PBE gives Ba2HfTaO6 (space group P4/mmm) a cell parameter a of 4.169 Å, a unit-cell edge length c of 8.346 Å, a density ρ of 8.358 g cm⁻³, a mean nearest-neighbour (NN) spacing of 2.243 Å, a shortest Ta nearest-neighbour distance of 2.043 Å and a largest Ta–ligand distance in the first coordination shell of 2.084 Å.
GFN1-xTB (tight binding) predicts that HfSi5N8 (space group Pm) has an average volume per atom of 12 Å^3/atom.
vdW-DF-cx predicts that SnCl4 (space group P2/c) has a theoretical smallest direct gap of 1.968 eV.
LDA predicts that rock-salt NaCl (space group Fm-3m) has a theoretical E_g of 5.0 eV. Experimentally, NaCl (Fm-3m) has a band gap of 9.0 eV.
LDA gives NbTi3C2Si2 (space group Pmm2) ((010) biaxial strain, ε = +1%) a density of states N(E) averaged over approximately E_F ± 0.2 eV of 0.692 states/eV per atom.
rSCAN gives V2O2Se (space group I41md) (under 3 GPa pressure) a density of states N(E) averaged over approximately E_F ± 0.2 eV of 0.613 states/eV per atom, a spin polarisation of the electronic states near the Fermi level of 59.56 % and a maximum site-projected spin moment of 1.582 μ_B.
LDA (VWN) predicts that ZrGeO4 (space group Cmmm) has a m_e* of 0.35 m_0.
GW (G0W0@PBE) gives HfPtSe4 (space group P2/m) (uniaxial strain ∥ [001]: +1.5%) a theoretical E_g of 0.6 eV.
PBEsol gives AgNiAsCl (space group R3m) a density ρ of 6.633 g cm⁻³, a mean nearest-neighbour (NN) spacing of 2.391 Å, a cell parameter a of 3.264 Å, a unit-cell edge length c of 22.55 Å and an average nearest-neighbor distance at the 4-coordinate As site of 2.344 Å.
WC predicts that Rb2Co3S4 (space group Fmmm) has a formation energy from the elements of -0.8 eV per atom.
LDA predicts that CuAu-ordered Ga0.5Al0.5As (remark: doubtful) has a mean clamped-ion dielectric constant of 11.48.
PBEsol gives Sr2ZrRuO6 (space group C2/m) (+1.5% uniaxial strain along [100], other dimensions held) a density of states N(E) averaged over approximately E_F ± 0.2 eV of 0.262 states/eV per atom, a spin polarisation of the electronic states near the Fermi level of -95.26 %, a maximum site-projected spin moment of 1.069 μ_B, a strain-induced change in total energy of 2.348 meV/atom and a uniaxial stress (+ tensile, − compressive) of 4.031 GPa.